formula & theory & result \\
\hline
Sn recoil in AlSb under +1.5% strain & VASP (LDA) & displacement threshold 8.11 eV; energy of the Frenkel pair 4.26 eV; barrier against return 0.489 eV; pair's relaxation volume -6.39 Å³ \\
Ga recoil in GaAs under −0.5% strain & VASP (LDA) & displacement threshold 8.07 eV; least electron energy that displaces 212 keV; energy of the Frenkel pair 4.52 eV; barrier against return 0.341 eV \\
Tl recoil in GaAs under −2% strain & PBEsol Born-Oppenheimer dynamics & displacement threshold 8.71 eV \\
Sn recoil in GaAs under +1.5% strain & VASP (LDA) & displacement threshold 11.3 eV; least electron energy that displaces 431 keV; energy of the Frenkel pair 5.34 eV; pair's relaxation volume 1.79 Å³ \\